Calculations on 4H-SiC (P63mc) with a substitutional Sb concentration of 3.0×10²¹/cm³ (6.25% of Si lattice sites) (periodic array of neutral dopants, site beside 4 C (quasi-cubic), at the undoped r2SCAN lattice, site symmetry 3m, no spin-orbit coupling) with r²SCAN (remark: not checked against measurements; another form is close in energy, and other methods may prefer it) yield a VBM shift upon doping, with host-core alignment of -0.102 eV, a spectral weight PKm(k) of the valence band edge state of 96 %, a Sb character of the VBM of 2.7 %, a ΔEC on doping (host-core aligned) of -0.213 eV, a spectral weight PKm(k) of the conduction band edge state of 97 % and a proportion of the CBM wavefunction residing on Sb of 17 %.

Calculations on beta-Ga2O3 (C2/m) containing 1.6×10²¹ molybdenum atoms per cubic centimeter in place of 4.17% of its gallium atoms (periodic array of neutral dopants, site beside 6 O, at the undoped r2SCAN lattice, no spin-orbit coupling) with r²SCAN (remark: not checked against measurements) yield a VBM shift upon doping, with host-core alignment of -0.034 eV, a spectral weight PKm(k) of the valence band edge state of 98 %, a Mo character of the VBM of 0.1 %, a difference in valence band edge energy between spin channels (minority minus majority) of 0.021 eV, a ΔEC on doping (host-core aligned) of 0.130 eV and a spectral weight PKm(k) of the conduction band edge state of 95 %.

Calculations on substitutionally doped 2H-MoSe2 (P63/mmc, As on Se, site fraction 6.25%, N_As = 2.0×10²¹ cm⁻³) (bulk layered crystal, periodic array of neutral dopants, at the undoped r2SCAN+rVV10 lattice, no spin-orbit coupling) with HSE06 on r2SCAN+rVV10 geometries (remark: not checked against measurements) yield a VBM shift upon doping, with host-core alignment of 0.385 eV, a spectral weight PKm(k) of the valence band edge state of 77 %, an As character of the VBM of 12 %, a ΔEC on doping (host-core aligned) of 0.068 eV, a spectral weight PKm(k) of the conduction band edge state of 97 % and a proportion of the CBM wavefunction residing on As of 0.6 %.

With TASK on r2SCAN geometries, we obtain for GaN (P63mc) with Sn on 1.39% of the Ga sites (6.1×10²⁰ cm⁻³) (periodic array of neutral dopants, at the undoped r2SCAN lattice, no spin-orbit coupling) (remark: not checked against measurements) a VBM shift upon doping, with host-core alignment of -0.026 eV, a spectral weight PKm(k) of the valence band edge state of 99 %, a Sn character of the VBM of 0.1 %, a ΔEC on doping (host-core aligned) of -0.125 eV, a spectral weight PKm(k) of the conduction band edge state of 97 % and a proportion of the CBM wavefunction residing on Sn of 2.5 %.

Calculations on bulk SiGe (F-43m) in which 3.12% of the silicon sites are occupied by indium (impurity density 7.3×10²⁰ cm⁻³) (ordered alloy, periodic array of neutral dopants, at the undoped r2SCAN lattice, no spin-orbit coupling) with TASK on r2SCAN geometries (remark: not checked against measurements) yield a VBM shift upon doping, with host-core alignment of 0.177 eV, a spectral weight PKm(k) of the valence band edge state of 89 %, an In character of the VBM of 5.1 %, a ΔEC on doping (host-core aligned) of 0.053 eV, a spectral weight PKm(k) of the conduction band edge state of 97 % and a proportion of the CBM wavefunction residing on In of 0.8 %.

With HSE06 on r2SCAN geometries, we obtain for InGaZnO4 (space group R3m) doped with 1.4×10²¹ cm⁻³ Tl on 11.1% of the In sites (crystal with Ga and Zn in separate layers, periodic array of neutral dopants, at the undoped r2SCAN lattice, no spin-orbit coupling) (remark: not checked against measurements) a VBM shift upon doping, with host-core alignment of 0.011 eV, a spectral weight PKm(k) of the valence band edge state of 98 %, a Tl character of the VBM of 0.4 %, a ΔEC on doping (host-core aligned) of -0.128 eV, a spectral weight PKm(k) of the conduction band edge state of 98 % and a proportion of the CBM wavefunction residing on Tl of 8.2 %.

With LAK on r2SCAN geometries, we obtain for Ti-doped InGaZnO4 (R3m, 6.25% of Ga sites, 7.7×10²⁰ cm⁻³) (crystal with Ga and Zn in separate layers, periodic array of neutral dopants, at the undoped r2SCAN lattice, no spin-orbit coupling) (remark: not checked against measurements) a VBM shift upon doping, with host-core alignment of -0.035 eV, a spectral weight PKm(k) of the valence band edge state of 96 %, a Ti character of the VBM of 0.2 %, a ΔEC on doping (host-core aligned) of 0.043 eV, a spectral weight PKm(k) of the conduction band edge state of 99 % and a proportion of the CBM wavefunction residing on Ti of 0.4 %.

Calculations on InGaZnO4 (space group R3m) doped with 3.1×10²¹ cm⁻³ Be on 25% of the Zn sites (crystal with Ga and Zn in separate layers, periodic array of neutral dopants, at the undoped r2SCAN lattice, no spin-orbit coupling) with r²SCAN (remark: not checked against measurements) yield a VBM shift upon doping, with host-core alignment of -0.155 eV, a spectral weight PKm(k) of the valence band edge state of 69 %, a Be character of the VBM of 0.2 %, a ΔEC on doping (host-core aligned) of 0.055 eV, a spectral weight PKm(k) of the conduction band edge state of 99 % and a proportion of the CBM wavefunction residing on Be of 1.4 %.

Calculations on beta-Ga2O3 (C2/m) containing 1.6×10²¹ zirconium atoms per cubic centimeter in place of 4.17% of its gallium atoms (periodic array of neutral dopants, site beside 6 O, at the undoped r2SCAN lattice, site symmetry m, no spin-orbit coupling) with TASK on r2SCAN geometries (remark: not checked against measurements) yield a VBM shift upon doping, with host-core alignment of -0.073 eV, a spectral weight PKm(k) of the valence band edge state of 93 %, a Zr character of the VBM of 0.0 %, a ΔEC on doping (host-core aligned) of 0.021 eV, a spectral weight PKm(k) of the conduction band edge state of 96 % and a proportion of the CBM wavefunction residing on Zr of 0.8 %.

Calculations on As-substituted 4H-SiC (P63mc, dopant concentration 3.8×10²⁰ cm⁻³, 0.781% of C positions) (periodic array of neutral dopants, site beside 4 Si (hexagonal), at the undoped r2SCAN lattice, site symmetry 3m, no spin-orbit coupling) with TASK on r2SCAN geometries (remark: not checked against measurements; another form is close in energy, and other methods may prefer it) yield a VBM shift upon doping, with host-core alignment of 0.014 eV, a spectral weight PKm(k) of the valence band edge state of 98 %, an As character of the VBM of 1.9 %, a ΔEC on doping (host-core aligned) of -0.064 eV, a spectral weight PKm(k) of the conduction band edge state of 93 % and a proportion of the CBM wavefunction residing on As of 1.0 %.

Calculations on substitutionally doped 2H-MoS2 (P63/mmc, P on S, site fraction 6.25%, N_P = 2.3×10²¹ cm⁻³) (bulk layered crystal, periodic array of neutral dopants, at the undoped r2SCAN+rVV10 lattice, no spin-orbit coupling) with HSE06 on r2SCAN+rVV10 geometries (remark: not checked against measurements) yield a VBM shift upon doping, with host-core alignment of 0.468 eV, a spectral weight PKm(k) of the valence band edge state of 80 %, a P character of the VBM of 13 %, a ΔEC on doping (host-core aligned) of 0.062 eV, a spectral weight PKm(k) of the conduction band edge state of 95 % and a proportion of the CBM wavefunction residing on P of 0.7 %.

Calculations on zinc-blende SiC (3C, F-43m) containing 4.5×10²⁰ B atoms/cm³ in place of 0.926% of the Si atoms (periodic array of neutral dopants, at the undoped r2SCAN lattice, no spin-orbit coupling) with r²SCAN (remark: not checked against measurements) yield a VBM shift upon doping, with host-core alignment of 0.069 eV, a spectral weight PKm(k) of the valence band edge state of 94 %, a B character of the VBM of 1.0 %, a ΔEC on doping (host-core aligned) of 0.038 eV, a spectral weight PKm(k) of the conduction band edge state of 100 % and a proportion of the CBM wavefunction residing on B of 0.1 %.

Calculations on Ge (Fd-3m) with Al on 0.781% of the Ge sites (3.4×10²⁰ cm⁻³) (periodic array of neutral dopants, at the undoped r2SCAN lattice, no spin-orbit coupling, conduction band edge taken at L) with LAK on r2SCAN geometries (remark: not checked against measurements) yield a VBM shift upon doping, with host-core alignment of 0.046 eV, a spectral weight PKm(k) of the valence band edge state of 98 %, an Al character of the VBM of 0.9 %, a ΔEC on doping (host-core aligned) of 0.029 eV, a spectral weight PKm(k) of the conduction band edge state of 98 % and a proportion of the CBM wavefunction residing on Al of 0.1 %.

Calculations on SiGe (F-43m) with In on 3.7% of the Ge sites (8.7×10²⁰ cm⁻³) (ordered alloy, periodic array of neutral dopants, at the undoped r2SCAN lattice, no spin-orbit coupling) with r²SCAN (remark: not checked against measurements) yield a VBM shift upon doping, with host-core alignment of 0.225 eV, a spectral weight PKm(k) of the valence band edge state of 83 %, an In character of the VBM of 8.8 %, a ΔEC on doping (host-core aligned) of 0.063 eV, a spectral weight PKm(k) of the conduction band edge state of 97 % and a proportion of the CBM wavefunction residing on In of 1.7 %.

Calculations on InGaZnO4 (R3m) with Tl on 6.25% of the In sites (7.7×10²⁰ cm⁻³) (crystal with Ga and Zn in separate layers, periodic array of neutral dopants, at the undoped r2SCAN lattice, no spin-orbit coupling) with TASK on r2SCAN geometries (remark: not checked against measurements) yield a VBM shift upon doping, with host-core alignment of 0.003 eV, a spectral weight PKm(k) of the valence band edge state of 100 %, a Tl character of the VBM of 0.1 %, a ΔEC on doping (host-core aligned) of -0.138 eV, a spectral weight PKm(k) of the conduction band edge state of 95 % and a proportion of the CBM wavefunction residing on Tl of 9.3 %.

With TASK on r2SCAN geometries, we obtain for 3C-SiC (F-43m) with Ga on 6.25% of the Si sites (3.0×10²¹ cm⁻³) (periodic array of neutral dopants, at the undoped r2SCAN lattice, no spin-orbit coupling) (remark: not checked against measurements) a VBM shift upon doping, with host-core alignment of 0.198 eV, a spectral weight PKm(k) of the valence band edge state of 87 %, a Ga character of the VBM of 5.8 %, a ΔEC on doping (host-core aligned) of 0.213 eV, a spectral weight PKm(k) of the conduction band edge state of 97 % and a proportion of the CBM wavefunction residing on Ga of 4.6 %.